Calculated properties

[r²SCAN] HfRu2IrB (space group P4/mmm): mean interband ε2 from 800 to 2500 nm = 16
[r²SCAN] SrPdZn6 (space group P4/mmm): interband ε2 (3 eV) = 5.7, interband ε2 (5 eV) = 3.5